Calculated properties

## amorphous InGaZnO4 of low density (5.24 g/cm³), Ga atom (bonded to 4 O; 3.88 Å from the defect) at an O vacancy (charge +2; the missing O was bonded to 2 Ga and 1 Zn; nearest metals Ga at 2.2 Å, Zn at 2.3 Å, Ga at 2.6 Å, Zn at 3.0 Å and Ga at 3.3 Å)
HSE06 on r²SCAN geometries results
remark: such values missed their lab check; a learned potential made the glass; the structure isn't a minimum in HSE06; includes a lasting rearrangement of the glass
quadrupole interaction constant C_Q of the ⁷¹Ga nucleus: 20.4 MHz